| crystal | symmetry | system | theory | remark | smallest-magnitude principal value of the ³¹P hyperfine tensor [MHz] | ³¹P hyperfine parameter A_yy (principal value of intermediate magnitude) [MHz] | ³¹P A-tensor principal component of greatest magnitude [MHz] |
|---|---|---|---|---|---|---|---|
| zinc-blende InP | F-43m | B on In's site next to interstitial H, charge 0, spin 1/2, about C3v symmetry, nucleus: P with 1 H at 1.94 Å and 3 In at 2.54 Å, with the most spin | HSE | this charge is never the stable one; the isotropic part lacks core polarization | 255 | 255 | 848 |